First-principles data

With r2SCAN with independent particles and HSE06's gap, where absorption reaches 1 per μm, we obtain for Tl2BeSiS4 (space group C2) a threshold energy hν for an absorption coefficient of 1 per micron of 3.23 eV.

Calculations on CaLa2ZnTi2O9 (space group P21/c) (gap: HSE06, wavelength: 589, thickness: 500) with r2SCAN with independent particles and HSE06's gap, where absorption reaches 1 per μm (remark: by direct transitions alone, 0.14 eV above the indirect gap) yield a threshold energy hν for an absorption coefficient of 1 per micron of 4.72 eV.

Calculations on chromic oxide (space group R-3c) (gap: own, wavelength: 193, thickness: 500) with r2SCAN with independent particles and r2SCAN's gap, where absorption reaches 1 per μm (remark: by direct transitions alone, 0.07 eV above the indirect gap) yield a threshold energy hν for an absorption coefficient of 1 per micron of 2.65 eV.

Calculations on Ba3Lu4O9 (space group R32) with r2SCAN with independent particles and HSE06's gap, where absorption reaches 1 per μm yield a threshold energy hν for an absorption coefficient of 1 per micron of 4.79 eV.

Calculations on aluminium antimonate (space group P-421m) with r2SCAN with independent particles and G0W0's gap, where absorption reaches 1 per μm (remark: 2.12 eV above the gap) yield a threshold energy hν for an absorption coefficient of 1 per micron of 4.74 eV.

With r2SCAN+rVV10 with independent particles and HSE06's gap, where absorption reaches 1 per μm, we obtain for MgP4Te (space group Pc) (gap: HSE06, wavelength: 589, thickness: 500) a threshold energy hν for an absorption coefficient of 1 per micron of 0.78 eV.

Calculations on Mg3As2I12 (space group P622) with r2SCAN with independent particles and HSE06's gap, where absorption reaches 1 per μm yield a threshold energy hν for an absorption coefficient of 1 per micron of 3.65 eV.

With r2SCAN with independent particles and HSE06's gap, where absorption reaches 1 per μm, we obtain for Zn9Ga4Te11 (space group Cm) (gap: HSE06, wavelength: 589, thickness: 500) a threshold energy hν for an absorption coefficient of 1 per micron of 0.89 eV.